trigonal GeSeSn2Te2 [P3m1], neutral Sn antisite on the Te site (site 3 of 4), 48 atoms/cell; HSE06; calculated gap between filled and empty levels 0.000 eV
triclinic As4Ga7Sb3 [P1], substitutional Sn impurity at the Sb site (site 1 of 3), 1 out of 6; optPBE-vdW; calculated gap between filled and empty levels 0.000 eV